Simulation summary

Free holes in pyrochlore Tb$_{2}$Ti$_{2}$O$_{7}$ was studied in r²SCAN + spin-orbit coupling, where its Seebeck coefficient at 900 K and a carrier concentration of 1e+18 cm⁻³ equals 808 μV K⁻¹, its Seebeck coefficient at 900 K and a carrier concentration of 1e+19 cm⁻³ equals 610 μV K⁻¹, its Seebeck coefficient at 900 K and a carrier concentration of 1e+20 cm⁻³ equals 412 μV K⁻¹ and its Seebeck coefficient at 900 K and a carrier concentration of 1e+21 cm⁻³ equals 212 μV K⁻¹.
Negative charge carriers (e⁻) in orthorhombic Sc$_{2}$SeS$_{2}$ [Immm] was studied in r²SCAN + spin-orbit coupling, where its maximum S²σ/τ at 300 K equals 20 ×10¹⁰ W/(m K² s), its maximum S²σ/τ at 600 K equals 52 ×10¹⁰ W/(m K² s) and its maximum S²σ/τ at 900 K equals 80 ×10¹⁰ W/(m K² s).
Bi2MgRuO6 [P21/c] was studied in r²SCAN and HSE06, where its position of the strongest infrared absorption band equals 106 cm-1, its integrated IR intensity (strongest peak) equals 1240 km/mol, its infrared intensity sum equals 10659 km/mol and its highest infrared-active longitudinal optical mode frequency equals 652 cm-1.
Negative charge carriers (e⁻) in tetragonal Cu$_{2}$GaBSe$_{4}$ [I-4] was studied in r²SCAN + spin-orbit coupling, where its Seebeck coefficient at 900 K and a carrier concentration of 1e+18 cm⁻³ equals -460 μV K⁻¹, its Seebeck coefficient at 900 K and a carrier concentration of 1e+19 cm⁻³ equals -279 μV K⁻¹ and its Seebeck coefficient at 900 K and a carrier concentration of 1e+20 cm⁻³ equals -162 μV K⁻¹.
Within r²SCAN + spin-orbit coupling, negative charge carriers (e⁻) in tetragonal TaTe$_{4}$ [P4/mcc] (remark: The undoped crystal's own electrons and holes change the coefficient by 10 μV/K or more up to 10²¹ per cm³ at 300 K, up to 10²¹ at 600 K and up to 10²¹ at 900 K, and the second set's often at heavier doping and lower temperature too. Those values hang on the overlap, and on giving electrons and holes the same relaxation time. r2SCAN can close a real gap. HSE06 gives these bands no gap) is found to have a Seebeck coefficient at 300 K and a carrier concentration of 1e+18 cm⁻³ of -6 μV K⁻¹, a Seebeck coefficient at 300 K and a carrier concentration of 1e+19 cm⁻³ of -6 μV K⁻¹, a Seebeck coefficient at 300 K and a carrier concentration of 1e+20 cm⁻³ of -6 μV K⁻¹ and a Seebeck coefficient at 300 K and a carrier concentration of 1e+21 cm⁻³ of -5 μV K⁻¹.
hexagonal PrZn$_{5}$ [P6/mmm] was studied in r2SCAN meta-GGA, where its phonon cutoff energy equals 30 meV.
tetragonal BaGaAlS$_{4}$ [P4/nbm] was studied in r²SCAN+rVV10, where its distance to the convex hull equals 12 meV per atom, its E$_{coh}$ per atom equals 4.61 eV atom⁻¹ and its theoretical density equals 3.38 g/cm³.
Within r2SCAN meta-GGA, orthorhombic Zn$_{2}$NCl [Pna2$_{1}$] is found to have a spontaneous electric polarisation (P$_{s}$) of 4.3 μC/cm², an upper-bound estimate of the polarization reversal barrier E$_{b}$ of 0.5 meV per atom, an upper limit on the depth of the polar energy well of 0.5 meV per atom, an upper bound on the ideal switching field of 1.7 MV/cm and an energy difference ΔE (non-polar reference minus polar structure) of 0.5 meV per atom.